| formula | space group | functional | single-crystal elastic constant C13 [GPa] | single-crystal elastic constant C33 [GPa] | single-crystal elastic constant C44 [GPa] | Poisson's ratio (Hill) | isotropic aggregate VP [km s⁻¹] | polycrystalline shear wave velocity [km s⁻¹] |
|---|---|---|---|---|---|---|---|---|
| CuInSnS₄ | I4̄, tetragonal | optB88-vdW | 30.12 | 55.41 | 27.36 | 0.382 | 3.369 | 1.472 |